Simulation summary

SevenNet-l3i5 (machine-learned potential) gives CrFe5Pd [R3m] a VRH shear modulus G of 51.07 GPa, an E$_{Hill}$ of 141.6 GPa, an elastic modulus C$_{11}$ of 249.1 GPa, an elastic modulus C$_{12}$ of 146.3 GPa, an elastic modulus C$_{13}$ of 178.9 GPa and an elastic modulus C$_{33}$ of 454.4 GPa.

PET-OMAD-S (machine-learned potential) gives SrBa$_2$S$_3$ [P$\bar{3}$m1, #164] a VRH shear modulus G of 25.82 GPa, an E$_{Hill}$ of 65.42 GPa, an elastic modulus C$_{11}$ of 78.37 GPa, an elastic modulus C$_{12}$ of 26.42 GPa, an elastic modulus C$_{13}$ of 34.80 GPa and an elastic modulus C$_{33}$ of 72.16 GPa.

SevenNet-l3i5 (machine-learned potential) gives AuIr$_3$Hf$_4$ [Pm, #6] a VRH shear modulus G of 21.15 GPa, an E$_{Hill}$ of 60.30 GPa, a ν$_H$ of 0.425, a speed of sound (longitudinal, polycrystalline) of 3.131 km s⁻¹, a shear sound speed (polycrystalline) of 1.127 km s⁻¹ and a Debye temperature (elastic) of 144.0 K.

r2SCAN predicts that RbFeF6 [R-3] (on the lattice of KFeF6) has a VRH shear modulus G of 14.34 GPa, an E$_{Hill}$ of 38.08 GPa, an elastic modulus C$_{11}$ of 67.40 GPa, an elastic modulus C$_{12}$ of 25.30 GPa, an elastic modulus C$_{13}$ of 15.17 GPa and an elastic modulus C$_{33}$ of 86.87 GPa.

PET-OMat-S (machine-learned potential) predicts that PdCr [P4/mmm, #123] has a VRH shear modulus G of 100.3 GPa, an E$_{Hill}$ of 246.3 GPa, a maximum phonon frequency at Γ (simulation cell) of 251.2 cm⁻¹, a ν$_H$ of 0.228, a speed of sound (longitudinal, polycrystalline) of 5.405 km s⁻¹ and a shear sound speed (polycrystalline) of 3.209 km s⁻¹.

MACE-MPA-0 (machine-learned potential) gives Pt2Pd2Ni5 [C2/m] a VRH shear modulus G of 75.56 GPa, an E$_{Hill}$ of 201.2 GPa, a ν$_H$ of 0.331, a speed of sound (longitudinal, polycrystalline) of 4.870 km s⁻¹, a shear sound speed (polycrystalline) of 2.446 km s⁻¹ and a Debye temperature (elastic) of 346.5 K.

PET-OMat-S (machine-learned potential) gives Cu$_2$ZnGeSe$_4$ [I$\bar{4}$, #82] a VRH shear modulus G of 27.87 GPa, an E$_{Hill}$ of 72.51 GPa, an elastic modulus C$_{11}$ of 84.17 GPa, an elastic modulus C$_{12}$ of 49.52 GPa, an elastic modulus C$_{13}$ of 48.94 GPa and an elastic modulus C$_{33}$ of 83.83 GPa.

r2SCAN gives Al$_2$InP$_2$Sb [Cm, #8] a VRH shear modulus G of 38.82 GPa, an E$_{Hill}$ of 98.30 GPa, a ν$_H$ of 0.266, an empirical Vickers hardness estimate of 5.862 GPa and a speed of sound (longitudinal, polycrystalline) of 5.568 km s⁻¹.

EAM (force field) gives AgCu [P4/mmm] a VRH shear modulus G of 33.56 GPa, an E$_{Hill}$ of 91.90 GPa, an elastic modulus C$_{11}$ of 175.2 GPa, an elastic modulus C$_{12}$ of 76.07 GPa, an elastic modulus C$_{13}$ of 107.8 GPa and an elastic modulus C$_{33}$ of 124.5 GPa.

SevenNet-0 (machine-learned potential) predicts that Ir4CoAl5 [P4/mmm] has a VRH shear modulus G of 31.29 GPa, an E$_{Hill}$ of 89.05 GPa, an elastic modulus C$_{11}$ of 229.6 GPa, an elastic modulus C$_{12}$ of 185.5 GPa, an elastic modulus C$_{13}$ of 184.8 GPa and an elastic modulus C$_{33}$ of 191.9 GPa.

PET-OMAD-S (machine-learned potential) predicts that HgCd$_2$Te$_3$ [P3m1, #156] has a VRH shear modulus G of 11.99 GPa, an E$_{Hill}$ of 32.69 GPa, an elastic modulus C$_{11}$ of 59.96 GPa, an elastic modulus C$_{12}$ of 31.72 GPa, an elastic modulus C$_{13}$ of 27.81 GPa and an elastic modulus C$_{33}$ of 64.08 GPa.

PET-OMat-S (machine-learned potential) gives La3RuAl [Fmmm] a VRH shear modulus G of 14.53 GPa, an E$_{Hill}$ of 39.73 GPa, a ν$_H$ of 0.367, a speed of sound (longitudinal, polycrystalline) of 3.233 km s⁻¹, a shear sound speed (polycrystalline) of 1.480 km s⁻¹ and a Debye temperature (elastic) of 164.9 K.

r2SCAN+D3(BJ) predicts that skippenite (Bi2Se2Te) [R-3m] has a VRH shear modulus G of 20.15 GPa, an E$_{Hill}$ of 50.24 GPa, a total energy with respect to the Pm structure of 10.96 meV per atom and a ν$_H$ of 0.247.

PET-OMat-S (machine-learned potential) predicts that Ag$_3$Ni$_{12}$Co [P4/mmm, #123] has a VRH shear modulus G of 72.10 GPa, an E$_{Hill}$ of 190.1 GPa, an elastic modulus C$_{11}$ of 231.5 GPa, an elastic modulus C$_{12}$ of 146.3 GPa, an elastic modulus C$_{13}$ of 145.2 GPa and an elastic modulus C$_{33}$ of 230.6 GPa.

PET-OMat-S (machine-learned potential) predicts that NiPdCo$_2$Sn$_4$ [Amm2, #38] has a VRH shear modulus G of 24.63 GPa, an E$_{Hill}$ of 68.04 GPa, a ν$_H$ of 0.381, a speed of sound (longitudinal, polycrystalline) of 3.781 km s⁻¹, a shear sound speed (polycrystalline) of 1.656 km s⁻¹ and a Debye temperature (elastic) of 214.4 K.

PBEsol gives Zn$_3$Mg$_2$S$_4$Se [I$\bar{4}$m2, #119] a VRH shear modulus G of 22.88 GPa, an E$_{Hill}$ of 61.63 GPa, an elastic modulus C$_{11}$ of 110.7 GPa, an elastic modulus C$_{12}$ of 32.59 GPa and an elastic modulus C$_{13}$ of 56.40 GPa.

MACE-MPA-0 (machine-learned potential) gives Ni$_2$CaBaSi$_2$ [P4mm, #99] (remark: doubtful: it relaxed to a cell whose proportions differ from the given one's by over 8%) a VRH shear modulus G of 23.61 GPa, an E$_{Hill}$ of 57.64 GPa, an elastic modulus C$_{11}$ of 106.3 GPa, an elastic modulus C$_{12}$ of 5.13 GPa, an elastic modulus C$_{13}$ of 21.56 GPa and an elastic modulus C$_{33}$ of 33.95 GPa.

SevenNet-0 (machine-learned potential) predicts that BaCu2Ga5 [Immm] has a VRH shear modulus G of 17.03 GPa, an E$_{Hill}$ of 46.65 GPa, a ν$_H$ of 0.370, a speed of sound (longitudinal, polycrystalline) of 3.523 km s⁻¹, a shear sound speed (polycrystalline) of 1.602 km s⁻¹ and a Debye temperature (elastic) of 200.9 K.

PET-OMat-S (machine-learned potential) gives PdAu2Sn4 [R-3m] a VRH shear modulus G of 10.35 GPa, an E$_{Hill}$ of 29.69 GPa, an elastic modulus C$_{11}$ of 90.24 GPa, an elastic modulus C$_{12}$ of 79.33 GPa, an elastic modulus C$_{13}$ of 55.57 GPa and an elastic modulus C$_{33}$ of 109.9 GPa.

PET-OMat-S (machine-learned potential) predicts that AlFeRuTi [F$\bar{4}$3m, #216] has a VRH shear modulus G of 87.01 GPa, an E$_{Hill}$ of 224.9 GPa, an elastic modulus C$_{11}$ of 279.7 GPa, an elastic modulus C$_{12}$ of 131.3 GPa, an elastic modulus C$_{44}$ of 96.78 GPa and a ν$_H$ of 0.293.

PET-OMat-S (machine-learned potential) gives Ti$_2$W$_3$Ta$_2$ [R$\bar{3}$m, #166] a VRH shear modulus G of 33.55 GPa, an E$_{Hill}$ of 95.06 GPa, an elastic modulus C$_{11}$ of 233.7 GPa, an elastic modulus C$_{12}$ of 164.8 GPa, an elastic modulus C$_{13}$ of 168.7 GPa and an elastic modulus C$_{33}$ of 241.5 GPa.

rigid-ion Morse (force field) gives ZrNiO$_3$ [R$\bar{3}$, #148] a VRH shear modulus G of 64.84 GPa, an E$_{Hill}$ of 171.6 GPa, an elastic modulus C$_{11}$ of 295.8 GPa, an elastic modulus C$_{12}$ of 129.1 GPa, an elastic modulus C$_{13}$ of 98.98 GPa and an elastic modulus C$_{33}$ of 229.2 GPa.

PET-OMat-S (machine-learned potential) predicts that BiGaKH [P3m1, #156] has a VRH shear modulus G of 12.89 GPa, an E$_{Hill}$ of 31.93 GPa, an elastic modulus C$_{11}$ of 54.23 GPa, an elastic modulus C$_{12}$ of 16.76 GPa, an elastic modulus C$_{13}$ of 8.90 GPa and an elastic modulus C$_{33}$ of 23.63 GPa.

SevenNet-l3i5 (machine-learned potential) gives CdPb$_4$S$_3$Se$_2$ [R3m, #160] a VRH shear modulus G of 18.85 GPa, an E$_{Hill}$ of 49.74 GPa, an elastic modulus C$_{11}$ of 71.32 GPa, an elastic modulus C$_{12}$ of 39.07 GPa, an elastic modulus C$_{13}$ of 34.33 GPa and an elastic modulus C$_{33}$ of 58.50 GPa.

MACE-MPA-0 (machine-learned potential) predicts that FeCo5Al2 [I4/mmm] has a VRH shear modulus G of 93.36 GPa, an E$_{Hill}$ of 240.5 GPa, an elastic modulus C$_{11}$ of 352.4 GPa, an elastic modulus C$_{12}$ of 61.59 GPa, an elastic modulus C$_{13}$ of 155.9 GPa and an elastic modulus C$_{33}$ of 249.6 GPa.

PET-OMat-S (machine-learned potential) predicts that Sn$_4$AgAu [Imma, #74] (remark: doubtful: it relaxed to a cell whose proportions differ from the given one's by over 8%) has a VRH shear modulus G of 4.04 GPa, an E$_{Hill}$ of 11.82 GPa, a maximum phonon frequency at Γ (simulation cell) of 125.6 cm⁻¹, a total-energy difference E − E(ordered P4/mmm) of 0.256 meV per atom, a ν$_H$ of 0.462 and a speed of sound (longitudinal, polycrystalline) of 2.644 km s⁻¹.

PBEsol predicts that AlIn$_3$P$_3$As [Pmm2, #25] has a VRH shear modulus G of 33.67 GPa, an E$_{Hill}$ of 86.75 GPa, a ν$_H$ of 0.288, an empirical Vickers hardness estimate of 5.084 GPa and a speed of sound (longitudinal, polycrystalline) of 4.997 km s⁻¹.

PET-OMat-S (machine-learned potential) gives Bi$_2$CoBa [Cmcm, #63] a VRH shear modulus G of 16.80 GPa, an E$_{Hill}$ of 44.78 GPa, a ν$_H$ of 0.333, a speed of sound (longitudinal, polycrystalline) of 2.782 km s⁻¹, a shear sound speed (polycrystalline) of 1.392 km s⁻¹ and a Debye temperature (elastic) of 150.6 K.

MACE-MPA-0 (machine-learned potential) gives InPbSb [P63mc] a VRH shear modulus G of 11.05 GPa, an E$_{Hill}$ of 28.65 GPa, an elastic modulus C$_{11}$ of 37.79 GPa, an elastic modulus C$_{12}$ of 20.11 GPa, an elastic modulus C$_{13}$ of 17.76 GPa and an elastic modulus C$_{33}$ of 27.75 GPa.

Measurements on Sn (I41/amd) find a shear modulus of 19 GPa (single crystal) and a Young's modulus of 45 GPa (approximate). r2SCAN predicts that Sn [P4$_3$2$_1$2, #96] has a VRH shear modulus G of 26.85 GPa, an E$_{Hill}$ of 64.90 GPa, an elastic modulus C$_{11}$ of 92.62 GPa, an elastic modulus C$_{12}$ of 15.26 GPa and an elastic modulus C$_{13}$ of 19.12 GPa.

PET-OMAD-S (machine-learned potential) predicts that MgTiIrGa [F-43m] has a VRH shear modulus G of 44.59 GPa, an E$_{Hill}$ of 121.7 GPa, an elastic modulus C$_{11}$ of 167.6 GPa, an elastic modulus C$_{12}$ of 141.7 GPa, an elastic modulus C$_{44}$ of 95.22 GPa and a ν$_H$ of 0.365.

r2SCAN predicts that Ga$_2$TlAg$_3$S$_6$ [I$\bar{4}$, #82] (cell parameters taken from Ag$_3$TlGa$_2$Se$_6$) has a VRH shear modulus G of 18.81 GPa, an E$_{Hill}$ of 46.28 GPa, an elastic modulus C$_{11}$ of 46.16 GPa, an elastic modulus C$_{12}$ of 18.26 GPa and an elastic modulus C$_{13}$ of 20.61 GPa.